Calculated properties

Within HSE06, N on the O site neighboring Zn on the Sn site in tetragonal rutile SnO2 (charge 0, spin 1/2, about C1 symmetry, nucleus: Sn with 6 O at 2.02 to 2.27 Å, 3.12 Å from the atom with the most spin) (remark: the isotropic part lacks core polarization) is found to have an isotropic ¹¹⁹Sn hyperfine coupling constant A_iso of -195 MHz and a ¹¹⁹Sn dipolar hyperfine coupling T (A∥ = a_iso + 2T) of -16.2 MHz.